[r²SCAN+rVV10//rev-vdW-DF2] H2 adsorbed on Ru(0001) precovered with 5.9 I per nm², 1.02 nm² cell (remark: the same calculation in rev-vdW-DF2 missed its lab check on clean surfaces; it may split as it lands): ΔE_ads relative to the clean surface (positive = weaker adsorption) = 0.02 eV
[RPBE//rev-vdW-DF2] atomic O adsorbed on Ir(111) precovered with 1.2 (MeCp) per nm², simulation cell of 1.61 nm² in the surface plane (remark: the same calculation in rev-vdW-DF2 missed its lab check on clean surfaces; the clean surface's cell may differ in width): ΔE_ads relative to the clean surface (positive = weaker adsorption) = 0.04 eV
[RPBE//rev-vdW-DF2] Al(CH3)3 adsorbed on Mo(110) precovered with 10.7 F per nm², 1.12 nm² cell (remark: the same calculation in rev-vdW-DF2 missed its lab check on clean surfaces; the layer rearranges into a higher form than its reference, and a lower one may exist; an adsorbed state may be short-lived; the layer has a lower arrangement that the search missed): ΔE_ads relative to the clean surface (positive = weaker adsorption) = 0.40 eV
[rev-vdW-DF2] Cp adsorbed on Al/Ni-terminated NiAl(110) precovered with 6.4 Al(CH3) per nm², simulation cell of 0.94 nm² in the surface plane (remark: this method missed its lab check on clean surfaces; it binds differently on the clean surface): ΔE_ads relative to the clean surface (positive = weaker adsorption) = 1.72 eV
[r²SCAN+rVV10//rev-vdW-DF2] atomic I adsorbed on Ni/Si-terminated NiSi(111) precovered with 1.9 (Cp) per nm², simulation cell of 1.54 nm² in the surface plane (remark: the same calculation in rev-vdW-DF2 missed its lab check on clean surfaces; the clean surface's cell may differ in width): ΔE_ads relative to the clean surface (positive = weaker adsorption) = -0.17 eV
[r²SCAN+rVV10//rev-vdW-DF2] Rh(cod)Cp adsorbed on Rh(111) precovered with 3.8 NH per nm², 1.57 nm² cell, cod: 1,5-cyclooctadiene (remark: the same calculation in rev-vdW-DF2 missed its lab check on clean surfaces; the slab's lower magnetic state isn't used; it binds differently on the clean surface): ΔE_ads relative to the clean surface (positive = weaker adsorption) = 0.70 eV
[rev-vdW-DF2] atomic C coadsorbed with a pre-existing CO adlayer (3.6 nm⁻²) on Si-terminated CoSi2(111), simulation cell of 1.12 nm² in the surface plane (remark: this method missed its lab check on clean surfaces; the surface itself rearranges): ΔE_ads relative to the clean surface (positive = weaker adsorption) = 0.76 eV